formula; symmetry; method; volume [Å³/atom]
Y2ScH3Te3; P-62m; r²SCAN+rVV10; 18.4